Computed values

rev-vdW-DF2//r2SCAN+rVV10 run on bare Ru(0001), reaction HfCp(OMe)3 → C8H13HfO3* + H* (by C-H scission; HfCp(OMe)3 = (cyclopentadienyl)trimethoxohafnium) at a full inhibitor layer of (dimethylamino)trimethylsilane (bound by SiMe3(NMe2) → SiC5H14N* + ½ H2; 1.9 per nm²), less one molecule per cell,, 1.57 nm² cell (remark: not checked against measurements) finished: reaction energy from the separated reactants to the adsorbed products = -2.14 eV